First-principles data

Within DFT-PBEsol, Cd4SSe2Te [P-4m2] is found to have a lowest q = 0 optical phonon frequency ν_opt (minus sign if imaginary) of 27.91 cm-1.
Within DFT-PBEsol, Fe4IrRhSi2 [P-4m2] is found to have a volume per atom of 11.8 Å³ per atom.
MoCo3 [P-6m2] was studied in WC, where its magnetization M equals 0.92 μ_B/atom.
ordered Zr0.5Ti0.5Co [Fm-3m] ((111) in-plane biaxial strain of -2.4%) was studied in r2SCAN+SOC, where its magnetization M equals 0.47 μ_B/atom.
C7H8Se [P21] (at 2 GPa) was studied in DD-r2SCANH, where its theoretical Eg (direct) equals 5.239 eV.
Within hybrid DFT (HSE06), delafossite CuAlO2 [R-3m] (uniaxial [1-100] strain of +1%) is found to have a theoretical bandgap energy of 3.48 eV.
Co7Au [Fm-3m] was studied in DFT-PBEsol, where its density of states within about 0.2 eV of the Fermi energy equals 1.196 states/eV per atom, its spin polarisation in the vicinity of the Fermi level equals -77.51 % and its largest local spin magnetic moment μ_spin equals 1.636 Bohr magnetons.
BaSrPb2Se4 [P2/m] was studied in DFT-PBEsol, where its heat of formation equals -1.28 eV atom⁻¹.
Pb2Zr3O8 [C2/m] was studied in SevenNet-l3i5 (machine-learned potential) (remark: without LO-TO splitting), where its highest phonon wavenumber at q = 0 (without LO–TO splitting) equals 597 cm-1.
La2Au6Al [P-3m1] was studied in DFT (r2SCAN), where its unit cell dimension a equals 6.366 Å, its c-axis lattice parameter equals 5.560 Å, its crystallographic density Dx equals 12.65 g/cm3 and its average distance from each atom to its closest neighbor equals 2.732 Å.
Within PET-OMat-S (machine-learned potential), Cs2RbIrF6 [I4/m] (remark: without LO-TO splitting) is found to have a highest phonon wavenumber at q = 0 (without LO–TO splitting) of 523 cm-1.
Within OFR2, Mn4Fe2PbSn [P-4m2] (remark: not the ground state) is found to have a theoretical bandgap energy of 0.00 eV.